With DFT-r2SCAN, we obtain for ScInSn [Cmcm] a bandwidth of hyperbolic dispersion of 0.00 eV and an absorptive part ε<sub>2</sub> of the interband dielectric function averaged from 800 to 2500 nm of 39.
With r²SCAN+rVV10, we obtain for RbInAl<sub>2</sub>I<sub>8</sub> [P-3] an atomic volume of 43.9 Å³/atom.
With r²SCAN shifted to the HSE06 gap, we obtain for Li2MgCdCl6 [R3] a n<sub>∞</sub> of 1.76, an optical dielectric constant of 3.10, a refractive index at a wavelength of 589 nm of 1.79, a static electronic birefringence of 0.004, a refractive-index anisotropy at 589 nm of 0.004 and a constringence of 43.
With r²SCAN+rVV10, we obtain for C<sub>4</sub>H<sub>14</sub>CdCl<sub>2</sub>N<sub>2</sub>O<sub>5</sub>S [P2<sub>1</sub>] a per-atom electron population of the occupied Cl(3p) states of 5.7 and a chlorine 3p band centre (filled states only, valence band top at zero) of -1.00 eV.
With DFT-r2SCAN, we obtain for Sc<sub>4</sub>PdCu<sub>2</sub>Zn [R-3m] an average Bader volume per Sc atom of 11.6 Å³, an average Bader volume per Pd atom of 27.1 Å³, an average Bader volume per Cu atom of 22.1 Å³ and an average Bader volume per Zn atom of 23.0 Å³.
With DFT-r2SCAN, we obtain for VMn<sub>2</sub>Pd<sub>9</sub> [P4/mmm] an absolute value of the nuclear quadrupole coupling constant of manganese of 2.17 MHz and a maximum manganese nuclear quadrupole resonance (NQR) frequency of 0.651 MHz.
With DFT-r2SCAN, we obtain for Ta2Al3 [Fdd2] a tantalum 5d density of states at the Fermi energy per eV per tantalum atom of 0.96 and an aluminum 3p density of states at the Fermi energy per eV per aluminum atom of 0.15.
Calculations on antiperovskite Mn₃AgN [Pm3̄m] with DFT-r2SCAN (remark: metallic, and in good metals electrons carry most of the heat) yield a Pugh's ratio B/G of 1.50, a longitudinal sound velocity v<sub>L</sub> of 5.87 km/s, a transverse elastic wave velocity v<sub>t</sub> of 3.49 km/s, a v<sub>m</sub> of 3.86 km/s, a θ<sub>Debye</sub> of 489 K and a theoretical minimum κ<sub>L</sub> of 1.3 W/m-K.
With r²SCAN+rVV10, we obtain for NbV2Se2S4 [P3m1] a spin polarization of the current of 10 %.
With DFT-r2SCAN, we obtain for NaMg2AlS4 [I-42m] an atomic volume of 22.7 Å³/atom.
Calculations on Ti6FeGa2 [P-62m] with DFT-r2SCAN yield a reflectivity for light of wavelength 450 nm of 48 %, a reflectivity for light of wavelength 550 nm of 52 %, a reflectivity for light of wavelength 633 nm of 51 % and a reflectivity for light of wavelength 650 nm of 51 %.
Calculations on Ge7Si25 [P1] with DFT-HSE06 yield a calculated energy gap of 1.08 eV.
Calculations on La2Ni4InP3 [P-4m2] with DFT-r2SCAN yield a real relative permittivity (n² − k²) at 633 nm of 5.3 and an imaginary part of the dielectric function at 633 nm of 15.
With r²SCAN+rVV10, we obtain for the 119Sn Mössbauer parameters of K<sub>2</sub>NaSnCl<sub>5</sub> [Cmc2<sub>1</sub>] a chemical isomer shift of tin relative to SnO<sub>2</sub> or CaSnO<sub>3</sub> of 4.14 mm/s, a Mössbauer quadrupole splitting of tin of -0.58 mm/s, a V<sub>zz</sub>(Sn) of 6.79 ×10²¹ V/m² and an EFG asymmetry (Sn) of 0.43.
With DFT-r2SCAN, we obtain for Nb<sub>3</sub>V<sub>8</sub>Al [P3m1] an average Bader volume per Nb atom of 17.2 Å³, an average Bader volume per V atom of 13.9 Å³ and an average Bader volume per Al atom of 15.3 Å³.
Calculations on monoclinic Cs₃Ba₂UTe₆ [C2/m] with DFT-HSE06 yield a calculated energy gap of 1.42 eV.